First-principles data

- an extra Ru atom in amorphous La2Hf2O7, charge +4, Fermi level at mid-gap, mean over cells' lowest sites: PBEsol on r2SCAN geometries (remark: not checked against measurements; a learned potential made the glass) solution energy relative to bulk Ru 4.29 eV, E_sol (ref. free Ru atom) -3.48 eV
- O vacancy with added H near the amorphous HfO2/amorphous Al2O3 interface, 0.9 Å into the amorphous Al2O3 from interface 1: hybrid DFT (HSE06) (remark: one site in one model; the passivant doesn't stay bonded at the defect; a nearby site is lower; a lower state of another sort isn't counted; includes a wider rearrangement of the stack; its depth differs with its charge; this method missed its lab check) defect level (+3/+1) above EV of a-HfO2 2.53 eV
- interstitial H in amorphous In2O3 (in cells of 150 atoms), mean over samples: HISS (remark: a learned potential made the glass; the activation energy is too high, to judge by measurements on In-Ga-Zn oxides) long-range diffusion barrier relative to the most stable site, q = +1 1.40 eV
- α-cristobalite SiO2(101) surface with 4.9 single silanol groups per nm², gain peak (mostly the O-C stretch of CH3 bonded to O) in the infrared difference spectrum (after less before, reacting groups only, field normal to the surface, 20 cm-1 line width) of the step Hf-O-H* + Ti(OMe)4 → Hf-O-Ti(OMe)3* + MeOH (earlier: HfCl4 binds at O-H and loses Cl as HCl, then H2O replaces the grafted group's Cl with OH, releasing HCl (three times)), 1.6 nm² cell: r2SCAN+rVV10 (remark: not checked against measurements; the product may have lower forms) height-matched single-line IR intensity gained per simulation cell 230 km/mol
- rutile SnO2, Hg(Sn), charge 0, spin 1, about D2h symmetry, nucleus: O with 3 Sn at 2.06 to 2.07 Å, 4.68 Å from the atom with the most spin, mean of 2 alike: hybrid DFT (HSE06) p-projected spin magnetization within the atom's PAW sphere 0.023 electrons
- hydroxylated wurtzite ZnO(0001), with 5.6 bridging OH per nm², Zn atom (in HOZn; bonded to O, and to 2 O of the surface) of the adsorbed product of the step O-ZnMe* + H2O → O-Zn(OH)* + CH4 (earlier: ZnMe2 binds at O-H and loses Me as CH4), coverage 0.92 per nm²: r2SCAN ΔSCF on r2SCAN+rVV10 geometries (remark: its lab check passed, but had no case like this; the slab has an unscreened polarization field; the product may have lower forms) final-state term of ΔEB(Zn 2p3/2) relative to the substrate peak 0.08 eV
- MgF2(110) facet, ligand transfer F* + AlCl(CH3)2 → CH3* + AlFCl(CH3), which hands CH3 to a top Mg atom (originally bonded to 5 F), 1.58 nm² cell: r2SCAN+rVV10 (remark: this method missed its lab check on barriers; a higher saddle may lie on the way; a lower path may exist; the barrier may be largely the molecule's release from another site; the saddle may be that of another motion) intrinsic barrier from the adsorbed state 1.60 eV, transition state energy with respect to the separated reactants -0.37 eV, activation energy of the reverse reaction, measured from the adsorbed products 0.34 eV
- 2H-AlN, Cr(Al), charge +1, spin 1, about C3v symmetry, nucleus: Cr with 4 N at 1.86 to 1.89 Å, part of the defect and with the most spin: hybrid DFT (HSE06) (remark: transition-metal guests' couplings missed their lab check; the orbital term is left out, and may be large) Fermi contact hyperfine coupling of ⁵³Cr 19.6 MHz, chromium-53 anisotropic hyperfine coupling T (A∥ = a_iso + 2T) -2.53 MHz
- low-density a-InGaZnO4 model with ρ = 5.24 g·cm⁻³, In atom (neighbours O at 2.13, 2.15, 2.16 and 2.32 Å; H at 1.75 Å; nearest metal Ga at 3.00 Å; 1.75 Å from the defect) at an O vacancy holding one H (charge -1; as H on metal; the missing O was bonded to 1 In, 1 Ga and 1 Zn; nearest metals Ga at 1.5 Å, Zn at 1.7 Å, In at 2.3 Å, Zn at 3.0 Å and Zn at 3.3 Å): LAK on r2SCAN geometries (remark: such values missed their lab check, which had only other elements; a learned potential made the glass; it may ionize in a larger cell; metals trap two of the electrons, and in HSE06 such forms are almost never as stable as charge +1) C_Q(¹¹⁵In) -209 MHz, electric field gradient asymmetry parameter 0.41
- clean (111) surface of copper, surface Cu atom (bonded to 9 Cu, and to Ti of the adsorbate; level with the adsorbate-free surface's top heavy atom; Cu-Cu 2.48 to 2.56 Å, Cu-adsorbate Ti 3.09 Å; one of 2 alike) beside the adsorbed product of the step Ti(NMe2)3* → Ti(NMe2)2* + NMe2* (earlier: Ti(NMe2)4 dissociates at its bond to NMe2), coverage 1.14 per nm²: r2SCAN on r2SCAN+rVV10 geometries (remark: the product may have lower forms) Bader atomic charge q(Cu) in the electronic ground state -0.02 e, Bader charge on Cu in the core-hole state, including the charge of the hole 0.47 e, initial-state ΔBE(Cu 2p3/2) range across like atoms (max − min) 0.11 eV
- otherwise clean Ge(001)-2×1, reaction PHC(CH3)3* → PC(CH3)3* + H* (decomposition of an adsorbed fragment; the group's H moves to a surface Ge atom that is three or more bonds from its site, and its P atom bonds to a surface Ge atom that is two bonds from its site) at the two atoms of one dimer (Ge-PHC(CH3)3 and Ge-H), 2.56 nm² cell: transition-state theory on RPBE//r2SCAN+rVV10 (remark: r2SCAN+rVV10 missed its lab check on barriers) common logarithm of the reaction rate constant over the barrier (s⁻¹) at T = 300 °C 3.4, common logarithm of the reaction rate constant over the barrier (s⁻¹) at T = 400 °C 4.8, common logarithm of the reaction rate constant over the barrier (s⁻¹) at T = 500 °C 5.9
- amorphous 3:1:1 indium-gallium-zinc oxide, O atom (bonded to 2 In and 1 Zn; 2.96 Å from the defect) at an O vacancy holding one H (charge +1; as H on metal; the missing O was bonded to 3 In and 1 Zn; nearest metals In at 2.1 Å, In at 2.2 Å, Zn at 2.6 Å, In at 2.7 Å and Zn at 2.9 Å): LAK on r2SCAN geometries (remark: such values missed their lab check; a learned potential made the glass) NQCC C_Q for ¹⁷O 4.16 MHz
- I in place of one Si atom 4.5 Å below the Mo/Si-terminated tetragonal MoSi2(110) surface: RPBE on rescaled rev-vdW-DF2 geometries (remark: the same calculation in rev-vdW-DF2 missed its lab check on pure metals) substitutional formation energy E_f (μ_I from gaseous HI minus 1/2 H2, μ_Si from bulk solid Si) 5.09 eV
- SiHCH3 adsorbed on Ti5Si3(0001) exposing both Si and Ti atoms: rev-vdW-DF2 (remark: this method missed its lab check; the program warned about an electronic state) energy of formation from CH4(g), SiH4(g) and H2(g) -1.16 eV
- reaction Ni(CH2CHCH2)(Cp)* → Ni(CH2CHCH)(Cp)* + H* on Ni/Si-terminated NiSi(111) precovered with 7.8 Ni per nm², 1.16 nm² cell: harmonic transition-state theory on r2SCAN+rVV10//rev-vdW-DF2 (remark: the same calculation in rev-vdW-DF2 missed its lab check on clean surfaces' barriers; the barrier may be far too high, as the path may not begin at the reactant's lowest pose; may be too fast, as any rise to the separated fragments isn't counted) log10 of the reactive sticking coefficient at 300 °C 0.0
- amorphous 1:4:1 indium-gallium-zinc oxide, Zn atom (bonded to 5 O at 1.91 to 2.22 Å), defect-free, quenched sample 5: HSE06 on r2SCAN geometries (remark: such values missed their lab check; a learned potential made the glass) zinc-67 quadrupolar coupling C_Q -15.4 MHz